| Formula | Space group | System | Method | Remark | Result |
|---|---|---|---|---|---|
| CHCHCHCCHCHC adsorbed on Rh(211) | - | - | rev-vdW-DF2 | this method missed its lab check | formation energy with CH4(g) and H2(g) as reference states 5.85 eV |
| amorphous In-Ga oxide (In:Ga = 3:1) | - | H atom (of a hydroxyl; nearest O at 0.973 and 2.29 Å; its O has In at 2.21 Å (which has 6 O), In at 2.25 Å (6 O), In at 2.41 Å (7 O)) at interstitial H (charge +1; as a hydroxyl; nearest metals In at 2.7 Å, In at 2.8 Å, In at 2.8 Å, Ga at 3.0 Å and In at 3.2 Å) | r2SCAN | such values missed their lab check, which had only other elements; a learned potential made the glass; includes a lasting rearrangement of the glass | C_Q(²H) 0.278 MHz; EFG tensor asymmetry 0.02 |
| amorphous Ga-Zn oxide (Ga:Zn = 5:1) | - | O atom (bonded to 3 Ga; 1.78 Å from the defect) at interstitial H (charge +1; as a hydroxyl; nearest metals Ga at 2.4 Å, Ga at 2.6 Å, Ga at 2.6 Å, Ga at 2.8 Å and Ga at 3.4 Å) | r2SCAN | not checked against measurements; a learned potential made the glass; includes a lasting rearrangement of the glass; without the cell's charged background, about 0.2 eV higher per unit of positive charge; with the core hole its sign may differ | ΔEB(O 1s, initial state) with respect to the pristine-film O average 0.14 eV; initial-state O 1s core-level binding energy shift relative to the same atom in the defect-free structure 0.61 eV |
| the aqueous cleavage of the Ga-O bond of Ga(OH)2(H2O)-OIn(OH)2(H2O) (a cluster model of an oxide of In, Ga, Zn or Sn, such as IGZO or ITO) by oxalic acid | - | 3 further explicit waters, etchant at 1 mol/L, a path on which the metal first binds the new group | ωB97M-V/SMD//B3LYP-D4 | this method missed its lab check; the change with temperature is unreliable; the metal has fewer neighbors than in many solids, so may react far more easily than its film; the metal may hold too few waters; ωB97M-V's barriers on metals are below measured ones; forms with a further bridge, which can be much lower, were left out | activation free energy at 80 °C (largest rise from the reactants or any earlier minimum) 42.6 kJ/mol; lg(k/s⁻¹) per bond from Eyring theory at 80 °C and c(etchant) = 1 mol/L 6.6 |
| polar Pca2₁ HfO2 containing Sr on 3.12% of cation sites together with compensating O-site vacancies on 1.56% of O sites | - | film orientation (111), biaxial strain -1%, alloy model: one Hf31SrO63 SQS, domain state: single, tensor axes: 1 = long axis, 3 = P direction from the fluorite reference | r²SCAN+rVV10 | - | frozen-ion piezoelectric stress coefficient e33 0.58 C m⁻²; e33 − e33^(0), with e33^(0) the clamped-ion term -2.15 C m⁻²; elastic stiffness coefficient C33, clamped-ion contribution 451 GPa |
| polar orthorhombic ZrO2 containing Ge on 3.12% of cation sites and uncompensated V_O on 3.12% of O sites | - | fully relaxed, one Zr31GeO62 SQS, uniform switching through the tetragonal P4_2/nmc structure | r²SCAN+rVV10 | - | mean anion displacement relative to the cations 0.509 Å; anion effective charge Z_eff averaged over its displacement -2.03 e |
| vapor-phase conversion of Pt(CH2CHCH2)2 into PtH(CH2CHCH2)2I via HI oxidative addition | - | - | PBE0-D3(BJ)//ωB97X-D3(BJ) | the same calculation in ωB97M-V missed its lab check on transition metals' reaction enthalpies; a species has a lower, rearranged form | enthalpy change of the reaction at 298 K -32.0 kJ/mol |
| SeO2(OH)2 → SeO(OH)2 + O (gas phase) | - | - | PBE0-D3(BJ)//ωB97X-D3(BJ) | not checked against measurements | bond cleavage energy at 0 K 2.45 eV |
| (0001) surface of wurtzite CoO bearing 5.7 bridging OH groups per square nanometre, representing cobalt native oxide | - | reaction HfCl4 → HfCl3* + Cl* at a full inhibitor layer of acetic acid (bound by AcOH + OH* → C2H3O2* + H2O; 5.7 per nm²), lateral cell area 1.40 nm², under 10 Pa of gas | transition-state theory on HSE06-D3(BJ)//r²SCAN+rVV10 | not checked against measurements; an unconfirmed saddle; with estimated vibrations | common logarithm of the forward reaction rate coefficient (per second, from the adsorbed state) at 250 °C 1.9 |
| c-silicon | - | beryllium substitutional, q = -2, without phonon-carrier scattering | r²SCAN + T-matrix and Boltzmann transport | this method missed its lab check on dopants that give free carriers | lattice thermal conductivity κL (300 K, 1e17 defects/cm³) 165 W/m·K; κL at 300 K with 1 × 10¹⁸ defects/cm³ 164 W/m·K; lattice heat conductivity for 1 × 10¹⁹ defects per cubic centimeter at 300 K 161 W/m·K; lattice heat conductivity for 1 × 10²⁰ defects per cubic centimetre at 300 K 134 W/m·K; lattice part of the thermal conductivity at 300 K with 1 × 10²¹ defects per cm³ 68.8 W/m·K |
| clean Mo(110) surface | - | Mo(CO)6 adsorbed on a full inhibitor layer of pyrrole (bound by pyrrole → C4H4N* + ½ H2; 4.6 per nm²), slab cell with a surface area of 1.54 nm² | transition-state theory on rev-vdW-DF2//r²SCAN+rVV10 | not checked against measurements; with estimated vibrations | Arrhenius Ea for molecular desorption at 250 °C 0.37 eV; decadic logarithm of the molecular desorption rate constant in s⁻¹ at 150 °C 12.0; decadic logarithm of the molecular desorption rate constant in s⁻¹ at 250 °C 12.9 |
| Au (gold) | Fm-3m | 1/2[1-10](111) slip | LDA on r²SCAN geometries | not checked against measurements | γus (normal and lateral relaxation) 91.8 mJ/m² |